Simulation summary

formula & space group & case & theory & result & measured \\
\hline
Ca2Ir3Al & P63/mmc & - & r2SCAN & net magnetic moment μ 0.0 Bohr magnetons per atom & - \\
SrInAlSe$_{4}$ & Ama2 & - & r2SCAN+rVV10 & volumetric mass density 4.66 g cm⁻³; energy of cohesion 4.06 eV per atom & - \\
YAc3Te6 & P21/m & - & r2SCAN+rVV10 & volumetric mass density 7.18 g cm⁻³; energy relative to the most stable decomposition products 5 meV per atom; energy of cohesion 4.95 eV per atom & - \\
Na$_{3}$GaP$_{2}$ & Ibam & - & HSE06 & calculated direct gap E$_{g}$^dir 2.05 eV & - \\
CsGaF$_{4}$ & I4$_{1}$/amd & - & HSE06 & calculated electronic band gap 8.2 eV & - \\
YPtB & P213 & - & PBE & volumetric mass density 9.76 g cm⁻³; energy of cohesion 6.19 eV per atom; total density of states (TDOS) at E$_{F}$ 0.36 per eV per atom & - \\
RhPd4Zn5 & P4/m & no spin & r2SCAN & volumetric mass density 10.33 g cm⁻³; energy of cohesion 3.51 eV per atom; total density of states (TDOS) at E$_{F}$ 0.20 per eV per atom & - \\
Ra$_{3}$Ba$_{2}$Zr$_{3}$O$_{11}$ & P4/mmm & - & PBEsol & volumetric mass density 7.42 g cm⁻³ & - \\
MgAu$_{2}$Sn$_{3}$ & Pn$\bar{3}$m & - & PBEsol, harmonic & lowest non-acoustic phonon frequency at Γ using the PBEsol functional (negative values denote imaginary modes) 51 1/cm; GGA-PBEsol frequency of the top Gamma-point phonon excluding the LO shift 199 1/cm; min ω$_{ph}$(q) over cell-doubling q (PBEsol, < 0 if imaginary) 34 1/cm; PBEsol minimum phonon frequency ω$_{min}$ (negative if imaginary, otherwise set to 0) 0 1/cm; PBEsol highest phonon frequency ω$_{max}$ 199 1/cm; average phonon frequency (PBEsol) 112 1/cm & - \\
CuFe$_{2}$O$_{4}$ & P2$_{1}$/m & - & r2SCAN+rVV10 & heat of formation -1.4 eV per atom & CuFe2O4 (phase not stated): formation enthalpy = -231.35 kcal/mol (298 K) \\
Cs2CeI6 & Fm-3m & - & HSE06 & calculated direct gap E$_{g}$^dir 1.84 eV & - \\
Cs$_{2}$CaH$_{4}$ & I4/mmm & - & PBE & net magnetic moment μ 0.0 Bohr magnetons per atom & - \\
beta-PbO & Pbcm & - & optB86b-vdW & heat of formation -1.2 eV per atom & formation enthalpy = -217 kJ/mol, or -1.12 eV/atom (β, orthorhombic) \\
LuPtSi$_{2}$ & Immm & - & r2SCAN & volumetric mass density 10.18 g cm⁻³; energy relative to the most stable decomposition products -20 meV per atom; energy of cohesion 5.82 eV per atom; total density of states (TDOS) at E$_{F}$ 0.21 per eV per atom & - \\
Li$_{4}$Ca$_{2}$CuN$_{3}$ & Cmmm & - & HSE06 & calculated electronic band gap 1.4 eV & - \\
CoCrF6 & P21/c & - & r2SCAN+U fit to orders, Monte Carlo & Néel temperature from energy mapping 208 K & - \\
KLiF$_{2}$ & Pna2$_{1}$ & - & HSE06 & calculated direct gap E$_{g}$^dir 8.67 eV & - \\
orthorhombic Ca$_{2}$Si & - & - & r2SCAN & volumetric mass density 2.18 g cm⁻³; energy relative to the most stable decomposition products -43 meV per atom; energy of cohesion 3.49 eV per atom & density = 2.12 g/cm³ (X-ray) \\
Cd$_{3}$GaSb$_{3}$ & C222$_{1}$ & - & r2SCAN+rVV10 & volume 29 Å³ per atom & - \\
MgVO4H2 & P2/c & - & r2SCAN+D3 & net magnetic moment μ 0.1 Bohr magnetons per atom & - \\
LiAuS & Fddd & - & PBE & calculated direct gap E$_{g}$^dir 1.56 eV & - \\
PtV$_{2}$Br$_{6}$ & P$\bar{3}$1m & - & r2SCAN+U+rVV10 & volumetric mass density 5.60 g cm⁻³; energy relative to the most stable decomposition products 121 meV per atom & - \\
Cs$_{2}$PbO$_{3}$ & Cmcm & - & HSEsol & net magnetic moment μ 0.0 Bohr magnetons per atom & - \\
CoBrF & I2$_{1}$2$_{1}$2$_{1}$ & - & r2SCAN+U & volumetric mass density 3.34 g cm⁻³; energy relative to the most stable decomposition products 130 meV per atom & - \\